Computed values

Task: estimate the DFT (r2SCAN) result for a neutral Au vacancy in Fe2RhAu (P4/mmm) (32-atom cell).
Answer: density of electronic states g(E) within roughly 0.4 eV on either side of the Fermi level 0.677 states/eV per atom, spin polarization ratio near the Fermi energy -60.71 %, net μ$_{spin}$ per cell 58.22 μ_B and maximum atom-resolved spin moment 3.308 μ_B